Calculated properties

Within hybrid DFT (HSE06), Mg2CdZnSe4 [#8] is found to have a ΔE_f of -1.11 eV atom⁻¹.

Within rVV10, VPt3S2Se6 [#6] is found to have a ΔE_f of -0.43 eV atom⁻¹.

Within revTPSS, LaScGa2 [#123] is found to have a ΔE_f of -0.64 eV atom⁻¹.

Within WC, Ag2Al2S2TeSe [P1] (remark: doubtful: it includes the strain energy of another functional's geometry) is found to have a ΔE_f of -0.58 eV atom⁻¹.

Within hybrid DFT (HSE06), NbPd2 [#139] (remark: doubtful: it includes the strain energy of another functional's geometry) is found to have a ΔE_f of -0.52 eV atom⁻¹.

BaIrGa2 [#166] was studied in PET-OMat-S (machine-learned potential), where its ΔE_f equals -0.48 eV atom⁻¹.

CdZn4S2Te3 [Cm] was studied in DFT (r2SCAN), where its ΔE_f equals -0.69 eV atom⁻¹.

Within MACE-MPA-0 (machine-learned potential), Cd2Hg2SSe3 [#38] is found to have a ΔE_f of -0.41 eV atom⁻¹.

Within DFT (r2SCAN), YNbSe4 [I41/a] is found to have a ΔE_f of -1.22 eV atom⁻¹.

Within DFT (r2SCAN), MgZn3STe3 [#6] (remark: doubtful: it includes the strain energy of another functional's geometry) is found to have a ΔE_f of -0.75 eV atom⁻¹.

Ti10Ga6N [#162] was studied in hybrid DFT (HSE06), where its ΔE_f equals -0.67 eV atom⁻¹.

Within rVV10, a two-dimensional structure of Hf3SnSe6Te2 [#8] (1 layer) is found to have a ΔE_f of -0.80 eV atom⁻¹.

Within DFT (r2SCAN), PdPt3Si8 [#12] is found to have a ΔE_f of -0.36 eV atom⁻¹.

Hf5Zr3N8O4 [#44] was studied in MACE-MPA-0+D3(BJ) (machine-learned potential), where its ΔE_f equals -2.24 eV atom⁻¹.

In the lab, CsIO3 (phase not stated) shows a formation enthalpy of -526.3 kJ/mol (298 K). CsIO3 [#31] was studied in SevenNet-0 (machine-learned potential), where its ΔE_f equals -1.04 eV atom⁻¹.

Within r2SCAN+D4, Sr2CaAs2O8 [R-3m] (remark: doubtful: it includes the strain energy of another functional's geometry) is found to have a ΔE_f of -2.56 eV atom⁻¹.